Computed values

We ran DFT (PBE) on Al6NbTi (Cmmm) and found that its density of states within about 0.4 eV of the Fermi level is 0.326 states/eV per atom.